DFT results

| Crystal | Space group | System | Functional | Result |
|---|---|---|---|---|
| rhombohedral VFe$_{4}$AlSi$_{2}$ | R$\bar{3}$m, No. 166 | -2.25% (10$\bar{1}$0) biaxial strain | r2SCAN+rVV10 | energy relative to the unstrained structure 20.09 meV/atom; avg. in-plane stress (+ = tension) -14.04 GPa |
| orthorhombic B$_{4}$P$_{3}$Sb | Amm2, No. 38 | uniaxially strained by +0.75% along [001] | GFN1-xTB (tight binding) | energy relative to the unstrained structure 0.520 meV/atom; uniaxial stress (+ tensile, − compressive) 1.701 GPa |
| cubic NiAlGe | F$\bar{4}$3m, No. 216 | +2.4% [110] uniaxial strain, lateral dimensions fixed | SevenNet-l3i5 (machine-learned potential) | energy relative to the unstrained structure 4.225 meV/atom; uniaxial stress (+ tensile, − compressive) 3.717 GPa |
| orthorhombic HgZnSTe | I2$_{1}$2$_{1}$2$_{1}$, No. 24 | uniaxially strained by -0.75% along [001] | vdW-DF3-opt2 | energy relative to the unstrained structure 0.176 meV/atom; uniaxial stress (+ tensile, − compressive) -0.226 GPa |
| wurtzite gallium(III) nitride | - | +4.5% [0001]/[1$\bar{1}$00] shear strain | r²SCAN | energy relative to the unstrained structure 6.951 meV/atom; shear stress component 4.324 GPa |
| rhombohedral CdZnSSe | R3m, No. 160 | uniaxially strained by -4.5% along [0001] | GGA-PBEsol | energy relative to the unstrained structure 13.14 meV/atom; uniaxial stress (+ tensile, − compressive) -3.725 GPa |
| ScBiSb2Se2Te4 | Pm | +1% biaxial strain in the (010) plane | vdW-DF-C09 | energy relative to the unstrained structure 1.446 meV/atom; avg. in-plane stress (+ = tension) 0.767 GPa |
| wurtzite zinc(II) sulfide | P6$_{3}$mc, No. 186 | uniaxially strained by +1.5% along [1$\bar{1}$00] | r²SCAN | energy relative to the unstrained structure 1.220 meV/atom; uniaxial stress (+ tensile, − compressive) 1.464 GPa |